Computed values

| Crystal | System | Functional | Remark | Quadrupole coupling C_Q of ¹⁷O [MHz] |
|---|---|---|---|---|
| amorphous InGaZnO4 quenched at 3 K/ps | O atom (bonded to 1 Ga and 2 Zn; 3.33 Å from the defect) at an O vacancy holding one H (charge +1; as H on metal; the missing O was bonded to 2 In and 1 Ga; nearest metals Ga at 1.8 Å, In at 2.0 Å, In at 2.4 Å, Zn at 3.2 Å and Zn at 3.3 Å) | HSE06 on r²SCAN geometries | such values missed their lab check; a learned potential made the glass | 3.80 |